- Ru(0001), with a quarter layer of O in hcp hollows (2×2), surface Ru atom (bonded to H, O and 9 Ru, and to Ge of the adsorbate; 1.0 Å below the adsorbate-free surface's top heavy atom) beside reacted GeH4 (split into GeH3 (on Ru) and H (on Ru)), coverage 0.99 per nm²: r2SCAN on r2SCAN+rVV10 geometries (remark: other products may be lower) Bader charge on Ru in the ground state 0.17 e, final-state Bader charge of Ru, including the core-hole charge -0.14 e
- clean RuAl(110), surface Ru atom (bonded to 6 Al and 4 Ru, and to Br of the adsorbate; 0.1 Å above the adsorbate-free surface's top heavy atom; one of 2 alike) beside intact adsorbed SiBr4, adsorption density 1.00 nm⁻²: r2SCAN on r2SCAN+rVV10 geometries (remark: at best metastable, as a reacted form is lower) Bader charge on Ru in the ground state -1.68 e, final-state Bader charge of Ru, including the core-hole charge -1.51 e